When a Si atom (bonded to 3 O at 1.65 to 1.66 Å and 1 Si at 2.58 Å; 1.6 Å from the defect's centre; 5.2 Å into the amorphous SiO2 from the interface at the Si face (0001) of 4H-SiC) at an O vacancy (charge 0; 3.9 Å into the amorphous SiO2 from the interface at the Si face (0001) of 4H-SiC) in a stack of 4H-SiC with a nitrided SiO₂ dielectric on its polar faces is calculated with HSE06 ΔSCF (remark: atoms' shifts narrowly missed their lab check; one small model of the interface; the frozen core made Si's shifts 12% too large in test molecules), the ΔEB(Si 2p) relative to the same atom in the defect-free system is -0.87 eV.
We ran PBEsol ΔSCF on HSE06 geometries on a Si atom (bonded to 3 Si at 2.35 to 2.52 Å; 2.1 Å from the defect's centre; 8.6 Å into the Si from the interface) at a Si vacancy (charge 0; 7.6 Å into the Si from the interface) in a stack of SiO2 on Si(001) under 1.5% biaxial tension (remark: atoms' shifts narrowly missed their lab check; one small model of the interface; the frozen core made Si's shifts 12% too large in test molecules) and found that its Si 2p core-level binding-energy shift ΔEB from the average peak position inside the pristine silicon is 0.14 eV, its initial-state Si 2p CLS vs. the mean line of the defect-free Si interior is 0.50 eV and its Si 2p BE shift due to core-hole screening, relative to the mean line inside the Si in the absence of the defect is -0.36 eV.